Zn₂BaS₃ [Pca2₁]
functional: DFT-r2SCAN
E_form: -1.44 eV per atom

Ag3Sn6As [R3m]
functional: DFT-r2SCAN
E_form: 0.17 eV per atom

Bi4O2(SO4)S3 [P-1]
functional: r2SCAN+rVV10
E_form: -1.10 eV per atom

TiGa₂CoO₆ [Pnnm]
functional: r2SCAN+U
E_form: -2.28 eV per atom

Al₂Ni₂O₅ [P3̄]
functional: r2SCAN+U
E_form: -2.37 eV per atom

ordered MgSe₀.₆S₀.₄ [C2/m]
functional: r2SCAN+rVV10
E_form: -1.55 eV per atom

BaBiMnFeO5 [P4/nmm]
functional: DFT-r2SCAN
E_form: -1.96 eV per atom

RuCaSb₂Te₆ [Pm]
functional: DFT-r2SCAN
E_form: -0.37 eV per atom

MoAl₂O₆ [Pbcn]
functional: DFT-r2SCAN
E_form: -2.71 eV per atom

Ir₂AgO₅ [Pmma]
functional: DFT-r2SCAN
E_form: -0.73 eV per atom

WLa₂N₄ [Fddd], treated as non-magnetic
functional: DFT-r2SCAN
E_form: -1.41 eV per atom

CoFeSi [Pnma]
functional: DFT-PBEsol
E_form: -0.45 eV per atom

CrTi₃C [P4/nmm]
functional: DFT-r2SCAN
E_form: -0.37 eV per atom

Pr₂B₄O₈ICl [P1̄]
functional: r2SCAN+rVV10
E_form: -2.85 eV per atom

Cu₂PdSb₂ [P6₃/mmc]
functional: DFT-PBEsol
E_form: -0.18 eV per atom

CrLaS₃ [Pnma]
functional: DFT-r2SCAN
E_form: -1.80 eV per atom

Ga₂MgAs₂ [R3̄m]
functional: r2SCAN+rVV10
E_form: -0.42 eV per atom

SnTiO₄ [P4̄2₁m]
functional: r2SCAN+rVV10
E_form: -2.63 eV per atom

W₂CuO₆ [P4/mmm]
functional: DFT-r2SCAN
E_form: -1.83 eV per atom

In₃Pt₂Hf [R3m]
functional: DFT-r2SCAN
E_form: -0.70 eV per atom

YFeOs [Cmcm]
functional: DFT-r2SCAN
E_form: -0.21 eV per atom

CoHf₂SrP₄ [P2₁/m]
functional: DFT-r2SCAN
E_form: -1.12 eV per atom

BaSiBi₂ [P1̄]
functional: DFT-r2SCAN
E_form: -0.50 eV per atom

Co₄ZrHfSi₂ [P1̄]
functional: DFT-r2SCAN
E_form: -0.55 eV per atom

FeMgCaTe₃ [Cm]
functional: DFT-r2SCAN
E_form: -0.99 eV per atom

Ti4CrFeC4H2 [P4mm]
functional: DFT-PBEsol
E_form: -0.61 eV per atom

RuNaO₃ [Pnma]
functional: DFT-r2SCAN
E_form: -1.38 eV per atom

V₃O₄ [Fmmm]
functional: r2SCAN+U
E_form: -2.31 eV per atom

ordered Sc₀.₂₅In₀.₇₅N [P6₃mc]
functional: DFT-r2SCAN
E_form: -0.54 eV per atom

AlScMnSe₄ [P3m1]
functional: r2SCAN+rVV10
E_form: -1.26 eV per atom

GaCr₁₅ [Pm3̄m]
functional: DFT-r2SCAN
E_form: -0.01 eV per atom

BeHg₃S₄ [P4₂/mcm]
functional: r2SCAN+rVV10
E_form: -0.21 eV per atom